{"compound": "In_Se defect in a free-standing 1T-PtSe2 monolayer", "method": "rev-vdW-DF2", "favoured charge state q for E_F in the middle of the gap [e]": 0.00}
{"compound": "Sc_W in free-standing monolayer 2H-WSe2", "method": "r²SCAN+rVV10", "remark": "a further charge may be stable", "favoured charge state q for E_F in the middle of the gap [e]": -1}
{"compound": "single N adatom on a freestanding 1T-SnSe2 monolayer", "method": "dielectric-dependent range-separated hybrid r²SCAN", "remark": "a further charge may be stable; a charge is only barely stable", "favoured charge state q for E_F in the middle of the gap [e]": 0.00, "upper limit of the stable charge-state range [e]": 2, "lower end of the range of stable charges [e]": -1}